First-principles data

VMn2Al5 [I4/mmm], (100) surface, 9.5 Å film by DFT-PBEsol → net magnetic moment 0.66 μB per atom
Ca$_{2}$Pd$_{3}$Ga [No. 166] by vdW-DF3-opt1 → formation energy -0.83 eV per atom
CoPS [P213] by DFT-HSE06 → theoretical widest gap near the Fermi level 2.103 eV, theoretical gap between filled and empty levels 2.103 eV [observed: CoPS (pyrite-type derivative, tetragonal): band gap 0.4 eV (298 K)]
RbSiH3 [P21/m], (110) surface, 14.0 Å film by HISS+SOC → ionization potential 4.77 eV
PtTeSe4, sheet by vdW-DF3-opt2 → theoretical widest gap near the Fermi level 0.559 eV, theoretical gap between filled and empty levels 0.559 eV
Ca$_{3}$Hf$_{2}$TaN$_{6}$ [No. 12] by DFT-PBEsol → volume 12.4 Å³ per atom
K2NbSnO6 [Fm-3m], Pb substituting for Sn, 1 in 4 by DFT-PBEsol → density of states within about 0.4 eV of the Fermi level 0.517 states/eV per atom
Li2AgTlCl6 [R3], substitutional Al on the Tl site (Al_Tl), on 1 of 4 sublattice sites by DFT-HSE06 → substitution energy -3.49 eV
Mn$_{2}$FeCoN$_{4}$ [No. 82], magnesium incorporated on the manganese sublattice (site 1 of 2), 1 in 8 by DFT-r2SCAN → density of states within about 0.4 eV of the Fermi level 0.618 states/eV per atom
ZrNb2Mo2, (001) film, about 9 Å thick (on the ordered crystal's own axes), with W for the outermost Mo by DFT-PBEsol → density of states within about 0.2 eV of the Fermi level 1.141 states/eV per atom
Tl2CN2 [P-1] by DFT-HSE06 → theoretical widest gap near the Fermi level 2.353 eV, theoretical gap between filled and empty levels 2.353 eV
NiMoF$_{6}$ [No. 148], neutral molybdenum on the nickel site, 32-atom cell by TASK → net spin moment of the cell 0.000 μB, largest spin moment on one atom 2.661 μB
BaIrO5 [P-1] by DFT-r2SCAN → density of states within about 0.4 eV of the Fermi level 0.573 states/eV per atom
TiTaAlN [No. 187], (11$\bar{2}$0) slab, 4.5 Å film by DFT-HSE06 → work function 3.70 eV
Ba$_{2}$Sr$_{7}$ [No. 164], (0001) slab, 12.3 Å film by DFT-PBEsol → work function 2.58 eV
wolframite-type ScTaO$_{4}$ [No. 13] by DFT-HSE06 → shortest distance between two atoms 1.889 Å
Rb$_{2}$NaRhCl$_{6}$ [No. 164] by PET-OMat-S (machine-learned potential) → bulk modulus 8 GPa
AgSbS$_{2}$ [No. 62], (100) slab, 15.4 Å film by DFT-PBEsol → surface energy 0.36 J/m²
Mg$_{2}$AlGa$_{3}$O$_{8}$ [No. 166] by SevenNet-l3i5 (machine-learned potential) → shear modulus (Hill average) 75.41 GPa, Young's modulus (Hill average) 196.4 GPa, highest zone-centre vibration of the computed cell 662.2 cm⁻¹, energy of mixing from MgAl2O4 and MgGa2O4 in the Fd-3m structure 6.612 meV/atom, Poisson's ratio (Hill average) 0.302, longitudinal speed of sound in a polycrystal 7.567 km/s
Mg$_{4}$RhNi [No. 123], neutral nickel vacancy defect, 24-atom cell, from the pure elements by MS-PBEl (remark: doubtful: it includes the strain energy of another functional's geometry) → formation energy 0.78 eV
FeIn$_{2}$Se$_{4}$ [No. 121], lithium incorporated on the iron sublattice, 1 in 5 by PET-OMat-S (machine-learned potential) → substitution energy -1.91 eV
Y$_{2}$SbTe [No. 123], (110) slab, 12.2 Å film by PET-OMAD-S (machine-learned potential) → surface energy 0.51 J/m²
HfZrCoSi$_{2}$ [No. 12], neutral carbon interstitial defect, 30-atom cell by DFT-r2SCAN → largest shift of a host atom 0.469 Å
Mg$_{4}$Zr$_{4}$Pd$_{7}$Pt [No. 8] by DFT-r2SCAN → density 8.145 g/cm³, mean distance to the nearest neighbour 2.695 Å, lattice constant a 18.76 Å, lattice constant b 4.387 Å, lattice constant c 7.596 Å, β of the conventional cell 113.9 °